DFT results

Within r²SCAN+SOC, Cu₃IrZn₈ (Pm3̄m) is found to have a density of states within about 0.4 eV of the Fermi energy of 0.350 states/eV per atom. Ag₅Al₉Pd (R3) was studied in DFT (PBEsol), where its density of states within about 0.4 eV of the Fermi energy equals 0.277 states/eV per atom. Within DFT (PBEsol), WCo2Pt (I4/mmm) (at 5 GPa) is found to have a density of states within about 0.4 eV of the Fermi energy of 1.061 states/eV per atom and a highest spin magnetic moment among all atomic sites of 0.617 μ_B. Mn₅Si₃ (P6₃/mcm) (ε_biax = +1% in the (0001) plane) was studied in rev-vdW-DF2 (remark: doubtful: the average over energy may be far from the value at the Fermi level itself, and can even change the other way), where its density of states within about 0.4 eV of the Fermi energy equals 1.159 states/eV per atom.